Task: estimate the r2SCAN result for RbSc5S8 [C2/m, no. 12].
Answer: total magnetic moment per atom 0.00 Bohr magnetons per atom

Task: estimate the r2SCAN result for Bi3Ru3O11 [Pn-3] (remark: the magnetic order is undecided).
Answer: total magnetic moment per atom 0.04 Bohr magnetons per atom

Q: What does r2SCAN give for YMn2GeSi [I4mm]?
A: The total magnetic moment per atom is 0.00 Bohr magnetons per atom.

Task: estimate the r2SCAN result for Sc2IrGe2 [C2/m, no. 12].
Answer: total magnetic moment per atom 0.00 Bohr magnetons per atom

Task: estimate the r2SCAN result for SrLaMgTaO6 [Pc].
Answer: total magnetic moment per atom 0.00 Bohr magnetons per atom

Task: estimate the r2SCAN result for Li2CdSiS4 [Pmn2_1, no. 31].
Answer: total magnetic moment per atom 0.00 Bohr magnetons per atom

Q: What does HSE06 give for BaIn4Te7 [Pmn2_1, no. 31]?
A: The total magnetic moment per atom is 0.00 Bohr magnetons per atom.

Task: estimate the r2SCAN result for Li2MgZrO4 [I-4m2].
Answer: total magnetic moment per atom 0.00 Bohr magnetons per atom